Crystal  System  Functional  Remark  s-projected atomic spin population (PAW sphere) [electrons]  p-projected spin density integrated over the atomic PAW sphere [electrons]  d-orbital spin population in the atom's PAW sphere [electrons]
InGaZnO4 (amorphous, quench rate = 270 K/ps)  In atom (neighbours O at 2.12, 2.15, 2.18, 2.21, 2.28 and 2.28 Å; nearest metal Zn at 3.05 Å; 5.17 Å from the defect) at an O vacancy (charge +1; the missing O was bonded to 2 In and 1 Ga; nearest metals In at 1.1 Å, In at 2.4 Å, Ga at 2.9 Å, Ga at 3.3 Å and Zn at 3.7 Å)  r2SCAN  a learned potential made the glass; the structure isn't a minimum in HSE06; this form is never the stable one in HSE06  0.001  0.001  0.000